{"formula": "K3MgZn2P3O12", "sg": "C2", "case": "lattice parameters set to K3MgZn2As3O12 values", "xc": "PBEsol", "average nearest-neighbour interatomic distance [Å]": 1.791, "⟨d⟩ from the P site to its 4 NNs [Å]": 1.553}
{"formula": "LiSn2Cl5", "sg": "P1", "case": "+3% biaxial strain in the (001) plane, other dimensions held", "xc": "PBEsol", "average nearest-neighbour interatomic distance [Å]": 2.544, "min. Cl–1NN distance [Å]": 2.417, "longest Cl–neighbour distance in the first coordination sphere [Å]": 3.270}
{"formula": "rhombohedral antimony(III) telluride", "case": "strained +2.4% in shear between [11-20] and [1-100]", "xc": "HSE06+D3", "average nearest-neighbour interatomic distance [Å]": 3.003, "min. Te–1NN distance [Å]": 2.969, "longest Te–neighbour distance in the first coordination sphere [Å]": 3.152}
{"formula": "lead lanthanum niobium oxide PbLa2Nb2O9", "sg": "I4/mmm", "case": "lattice parameters set to BaLa2Nb2O9 values", "xc": "HSE06", "average nearest-neighbour interatomic distance [Å]": 2.115, "⟨d⟩ from the Pb site to its 12 NNs [Å]": 2.802}
{"formula": "ZrPtSi3", "sg": "P2/m", "case": "on the lattice of ZrNiSi3", "xc": "r2SCAN", "average nearest-neighbour interatomic distance [Å]": 2.329, "⟨d⟩ from the Pt site to its 5 NNs [Å]": 2.291}
{"formula": "MgCd3Se3Te", "sg": "Amm2", "case": "lattice parameters set to MgZn3Se3Te values", "xc": "PBEsol", "average nearest-neighbour interatomic distance [Å]": 2.519, "⟨d⟩ from the Cd site to its 4 NNs [Å]": 2.580}
{"formula": "hafnium aluminum carbide HfAl4C5", "sg": "R-3m", "case": "lattice parameters set to HfTi4C5 values", "xc": "r2SCAN", "average nearest-neighbour interatomic distance [Å]": 2.181, "⟨d⟩ from the Al site to its 6 NNs [Å]": 2.183}
{"formula": "Sn2SiSSe5", "sg": "P3m1", "case": "on the lattice of Sn2GeSSe5", "xc": "r2SCAN+rVV10", "average nearest-neighbour interatomic distance [Å]": 2.622, "⟨d⟩ from the Si site to its 6 NNs [Å]": 2.506}
{"formula": "Cu2HPSe4", "sg": "P1", "case": "lattice parameters set to Cu2HPS4 values", "xc": "PBEsol", "average nearest-neighbour interatomic distance [Å]": 2.026, "mean first-shell distance ⟨R⟩ for the Se site [Å]": 2.163}
{"formula": "Y-Ag-Zn-Ga compound Y4Ag2ZnGa", "sg": "R-3m", "case": "strained +3.38% in shear between [1-100] and [11-20]", "xc": "r2SCAN", "average nearest-neighbour interatomic distance [Å]": 3.070, "min. Zn–1NN distance [Å]": 3.078, "longest Zn–neighbour distance in the first coordination sphere [Å]": 3.163}
{"formula": "Sn4SeS3Te4", "sg": "Cm", "case": "strained +3.6% in shear between [010] and [100]", "xc": "r2SCAN+D3(BJ)", "average nearest-neighbour interatomic distance [Å]": 2.719, "min. S–1NN distance [Å]": 2.613, "longest S–neighbour distance in the first coordination sphere [Å]": 2.665}
{"formula": "Nb6C5N", "sg": "P-31m", "case": "(0001) biaxial strain, ε∥ = -1.5%, ε⊥ = 0", "xc": "r2SCAN", "average nearest-neighbour interatomic distance [Å]": 2.206, "min. C–1NN distance [Å]": 2.200, "longest C–neighbour distance in the first coordination sphere [Å]": 2.222}
{"formula": "iron indium silicide Fe5In2Si", "sg": "Fmmm", "case": "lattice parameters set to Fe5Al2Si values", "xc": "PBEsol", "average nearest-neighbour interatomic distance [Å]": 2.360, "⟨d⟩ from the In site to its 14 NNs [Å]": 2.639}
{"formula": "ordered Zr0.5Ti2.5N4", "sg": "Cmmm", "case": "lattice parameters set to ZrTi5O8 values", "xc": "r2SCAN", "average nearest-neighbour interatomic distance [Å]": 2.049, "mean first-shell distance ⟨R⟩ for the N site [Å]": 2.083}
{"formula": "W2Zr3N5", "sg": "P-6m2", "case": "on the lattice of W2Mo3N5", "xc": "r2SCAN", "average nearest-neighbour interatomic distance [Å]": 2.144, "⟨d⟩ from the Zr site to its 6 NNs [Å]": 2.256}
{"formula": "Y4Ag4Se3STe4", "sg": "Pm", "case": "strained +1.8% in shear between [001] and [010]", "xc": "HSE06", "average nearest-neighbour interatomic distance [Å]": 2.809, "min. Se–1NN distance [Å]": 2.762, "longest Se–neighbour distance in the first coordination sphere [Å]": 3.406}
{"formula": "SnMoS4", "sg": "Cm", "case": "on the lattice of SnMoSe4", "xc": "r2SCAN+rVV10", "average nearest-neighbour interatomic distance [Å]": 2.463, "mean first-shell distance ⟨R⟩ for the S site [Å]": 2.515}
{"formula": "calcium titanium nitride Ca4TiN4", "sg": "P-1", "case": "[001] axis strained by -3%, remaining dimensions unchanged", "xc": "r2SCAN", "average nearest-neighbour interatomic distance [Å]": 2.132, "min. Ti–1NN distance [Å]": 1.925, "longest Ti–neighbour distance in the first coordination sphere [Å]": 1.957}
{"formula": "InAl3P3Sb", "sg": "Pmm2", "case": "[001] axis strained by +2%, remaining dimensions unchanged", "xc": "r2SCAN", "average nearest-neighbour interatomic distance [Å]": 2.464, "min. Al–1NN distance [Å]": 2.414, "longest Al–neighbour distance in the first coordination sphere [Å]": 2.629}
{"formula": "Sr-Ca-Pb compound SrCaPb", "sg": "Pnma", "case": "strained +3.6% in shear between [010] and [001]", "xc": "r2SCAN", "average nearest-neighbour interatomic distance [Å]": 3.292, "min. Sr–1NN distance [Å]": 3.485, "longest Sr–neighbour distance in the first coordination sphere [Å]": 4.006}
{"formula": "W3Nb", "sg": "Cmcm", "case": "on the lattice of Ta3Nb", "xc": "r2SCAN", "average nearest-neighbour interatomic distance [Å]": 2.847, "⟨d⟩ from the W site to its 8 NNs [Å]": 2.862}
{"formula": "Cu5SnSi", "sg": "P4/mmm", "case": "-3% uniaxial strain along [110], other dimensions held", "xc": "r2SCAN", "average nearest-neighbour interatomic distance [Å]": 2.431, "min. Cu–1NN distance [Å]": 2.341, "longest Cu–neighbour distance in the first coordination sphere [Å]": 3.071}
{"formula": "barium strontium scandium oxide BaSr3Sc2O6", "sg": "C2", "case": "lattice parameters set to BaSr3La2O6 values", "xc": "PBEsol", "average nearest-neighbour interatomic distance [Å]": 2.232, "⟨d⟩ from the Sc site to its 6 NNs [Å]": 2.454}
{"formula": "AlSbSe", "sg": "Cm", "case": "lattice parameters set to InSbSe values", "xc": "r2SCAN+rVV10", "average nearest-neighbour interatomic distance [Å]": 2.571, "⟨d⟩ from the Al site to its 4 NNs [Å]": 2.566}
{"formula": "magnesium cadmium zinc sulfide Mg2CdZnS4", "sg": "P3m1", "case": "(0001) biaxial strain, ε∥ = +2.4%, ε⊥ = 0", "xc": "HSE06", "average nearest-neighbour interatomic distance [Å]": 2.459, "min. Zn–1NN distance [Å]": 2.372, "longest Zn–neighbour distance in the first coordination sphere [Å]": 2.470}
{"formula": "Sn2GeS6", "sg": "P-3m1", "case": "lattice parameters set to Sn2GeSe6 values", "xc": "r2SCAN+rVV10", "average nearest-neighbour interatomic distance [Å]": 2.577, "⟨d⟩ from the S site to its 3 NNs [Å]": 2.577}
{"formula": "WGe4C5", "sg": "R3m", "case": "lattice parameters set to WSi4C5 values", "xc": "r2SCAN", "average nearest-neighbour interatomic distance [Å]": 1.906, "⟨d⟩ from the Ge site to its 4 NNs [Å]": 1.900}
{"formula": "Mo-Ru-Ni-Al compound Mo4Ru2NiAl9", "sg": "P4mm", "case": "lattice parameters set to Ti4Ru2NiAl9 values", "xc": "r2SCAN", "average nearest-neighbour interatomic distance [Å]": 2.695, "⟨d⟩ from the Mo site to its 12 NNs [Å]": 2.754}
{"formula": "ScIn3S6", "sg": "R-3", "case": "+1% biaxial strain in the (10-10) plane, other dimensions held", "xc": "r2SCAN", "average nearest-neighbour interatomic distance [Å]": 2.578, "min. Sc–1NN distance [Å]": 2.582, "longest Sc–neighbour distance in the first coordination sphere [Å]": 2.632}
{"formula": "LaCrCl2F4", "sg": "I4/mmm", "case": "+2% biaxial strain in the (001) plane, other dimensions held", "xc": "PBEsol", "average nearest-neighbour interatomic distance [Å]": 2.081, "min. Cl–1NN distance [Å]": 2.319, "longest Cl–neighbour distance in the first coordination sphere [Å]": 2.319}
{"formula": "Ge4SeTe3", "sg": "Cm", "case": "-3.6% biaxial strain in the (001) plane, other dimensions held", "xc": "HSE06", "average nearest-neighbour interatomic distance [Å]": 2.708, "min. Se–1NN distance [Å]": 2.612}
{"formula": "barium iron bismuth oxide Ba2FeBiO6", "sg": "Fm-3m", "xc": "r2SCAN", "remark": "not the ground state; doubtful", "average nearest-neighbour interatomic distance [Å]": 2.148}